Calculated properties

We ran DFT (r2SCAN) on AuBi$_2$LiSe$_4$ (P2/m) and found that its average distance from the Au site to its 6 nearest neighbors is 2.864 angstrom.
We ran DFT (r2SCAN) on AuS$_4$Sn$_2$Y (P2/m) and found that its average distance from the Au site to its 6 nearest neighbors is 2.818 angstrom.